Simulation summary

Rh₂CuAl in Fm3̄m, cubic / OFR2 / DOS near EF (about ±0.2 eV): 0.962 states/eV per atom / average Fermi velocity: 3.585 10⁵ m/s
Ru₃PtAl₄ in Pmmm, orthorhombic / N12 / DOS near EF (about ±0.2 eV): 0.536 states/eV per atom
LaAgSi₂ in Cmcm, orthorhombic / HSE06 / DOS near EF (about ±0.2 eV): 0.235 states/eV per atom
B19 MoRh, +2.4% uniaxial strain parallel to [010] / AM05 / DOS near EF (about ±0.2 eV): 0.781 states/eV per atom / average Fermi velocity: 5.005 10⁵ m/s / applied uniaxial stress (σ > 0 for tension): 10.49 GPa
TaV₃C₄ in Pm3̄m, cubic / r2SCAN / DOS near EF (about ±0.2 eV): 0.533 states/eV per atom
L1₂-ordered Pt₃Ag, -0.8% uniaxial strain parallel to [001] / WC (remark: doubtful) / DOS near EF (about ±0.2 eV): 0.940 states/eV per atom
Pd₂In in Fd3̄m, cubic, in the Ni₂In lattice / HSE06 / DOS near EF (about ±0.2 eV): 0.394 states/eV per atom
NbW₂C₂N in Amm2, orthorhombic / r2SCAN / DOS near EF (about ±0.2 eV): 0.118 states/eV per atom / isotropically averaged Drude plasma energy: 2.037 eV / directionally averaged resistivity–mean free path product: 47.98 10⁻¹⁶ Ω m²
Pd₃InSnBi in R3, rhombohedral / HSE06 / DOS near EF (about ±0.2 eV): 0.335 states/eV per atom
LaNi₂Mg in R3̄m, rhombohedral / WC+SOC / DOS near EF (about ±0.2 eV): 0.651 states/eV per atom / average Fermi velocity: 3.382 10⁵ m/s
V₂CGe MAX phase, pressure: 3 GPa / HSE06 / DOS near EF (about ±0.2 eV): 0.350 states/eV per atom
AgZr in P3̄m1, trigonal / PBEsol / DOS near EF (about ±0.2 eV): 0.884 states/eV per atom / isotropically averaged Drude plasma energy: 4.520 eV / in-plane Drude plasma frequency: 4.795 eV / free-carrier plasma energy in the c direction: 3.913 eV / directionally averaged resistivity–mean free path product: 11.52 10⁻¹⁶ Ω m² / ρλ perpendicular to the c-axis: 9.968 10⁻¹⁶ Ω m²
LaRu in Pm3̄m, cubic / HSEsol+SOC / DOS near EF (about ±0.2 eV): 0.532 states/eV per atom / G_Hill: 33.25 GPa / Hill Young's modulus EH: 90.35 GPa / elastic tensor component C11: 172.7 GPa / elastic tensor component C12: 73.56 GPa / elastic tensor component C44: 25.33 GPa
Ti₄CuAl₅ in P6̄m2, hexagonal / r2SCAN+SOC / DOS near EF (about ±0.2 eV): 0.862 states/eV per atom
Pb₂SiGe₃ in Imm2, orthorhombic, in the Sn₂SiGe₃ lattice / HSE06 / DOS near EF (about ±0.2 eV): 0.114 states/eV per atom
Y₃ZrSn₂ in P4̄m2, tetragonal, in the Sc₃ZrSn₂ lattice / HSE06 / DOS near EF (about ±0.2 eV): 0.648 states/eV per atom
Rh₃Al₅ in P4mm, tetragonal / r2SCAN / DOS near EF (about ±0.2 eV): 0.428 states/eV per atom
LaScRh in P4/nmm, tetragonal / HSE06 / DOS near EF (about ±0.2 eV): 1.000 states/eV per atom
Ir₃Ru in Pm3̄m, cubic / LDA+SOC / DOS near EF (about ±0.2 eV): 0.952 states/eV per atom
ZrSe₃ (zirconium triselenide) in P2₁/m, monoclinic, under biaxial strain of -3% in the (001) plane / rVV10 / DOS near EF (about ±0.2 eV): 0.168 states/eV per atom / strain energy: 17.35 meV/atom / avg. in-plane stress (+ = tension): -3.736 GPa
Li5Cd4 in P-3m1 / HSE06 / DOS near EF (about ±0.2 eV): 0.330 states/eV per atom
VTaP₂ in Pmc2₁, orthorhombic / LDA / DOS near EF (about ±0.2 eV): 0.390 states/eV per atom
BaAu₂ in P6/mmm, hexagonal / rMS-RPBEl (remark: doubtful) / DOS near EF (about ±0.2 eV): 0.369 states/eV per atom / average Fermi velocity: 5.928 10⁵ m/s
AlTe (aluminum monotelluride) in Fm3̄m, cubic, -1.5% uniaxial strain parallel to [001] / HSE06 / DOS near EF (about ±0.2 eV): 0.417 states/eV per atom / average Fermi velocity: 10.04 10⁵ m/s / strain energy: 2.556 meV/atom / applied uniaxial stress (σ > 0 for tension): -1.781 GPa